Simulation summary

We ran r²SCAN on AlFe₇ [I4/mmm, #139] and found that its first-step aluminum uptake by weight of starting material is 2.6 %.

When Ga₂Y₄O [I4/mmm, #139] is calculated with r²SCAN, the first-step aluminum uptake by weight of starting material is 1.8 %.

When lanthanum disilicide (LaSi₂) [P6/mmm, #191] is calculated with r²SCAN, the first-step aluminum uptake by weight of starting material is 13.8 %.

We ran r²SCAN on GeNbTe₆ [C2/m, #12] and found that its first-step aluminum uptake by weight of starting material is 1.2 %.

We ran r²SCAN on LaMg6Ge2 [P4/mmm] and found that its first-step aluminum uptake by weight of starting material is 18.8 %.

When ordered NiGe₀.₁₂₅Si₀.₈₇₅ [P-1, #2] is calculated with r²SCAN, the first-step aluminum uptake by weight of starting material is 3.7 %.

We ran r²SCAN on Y3MnC3 [Cmcm] and found that its first-step aluminum uptake by weight of starting material is 2.6 %.

We ran r²SCAN on FeY₂C₂ [C2/m, #12] and found that its first-step aluminum uptake by weight of starting material is 2.6 %.

We ran r²SCAN on InZr₂Sc [I4/mmm, #139] and found that its first-step aluminum uptake by weight of starting material is 1.6 %.